Calculated properties

We ran LDA on r2SCAN+rVV10 geometries on an isolated slab with 5 metal-atom layers built from bulk ferroelectric Pca21 HfO2 in the (111) orientation (polar axis [001], coverage of 4 H2O per 45 Å² on each face, with 1 H⁺ per 45 Å² shifted from the positive face to the negative face) (remark: not checked against measurements) and found that its surface energy γ (mean of both faces, relative to the crystal and free H2O at 0 K) is -0.75 J/m^2, its relative energy ΔE taking the bulk m-phase (P21/c) and isolated H2O at 0 K as zero is -160.4 meV per cation, its ΔE_bulk of the parent phase relative to the m-phase (P21/c) is 48.6 meV per cation and its H2O uptake energy per cell with respect to the clean slab (negative values favor uptake) is -13.537 eV.
When a free-standing (111) film of 3 cation layers cut from monoclinic (P21/c) ZrO2 (with 4 H2O taken up on each face per 49 Å² cell) is calculated with LDA on r2SCAN+rVV10 geometries (remark: the same calculation in r2SCAN+rVV10 missed its lab check), the surface energy γ (mean of both faces, relative to the crystal and free H2O at 0 K) is -0.52 J/m^2 and the adsorption energy per H2O relative to the bare film (negative if favorable) is -1.556 eV.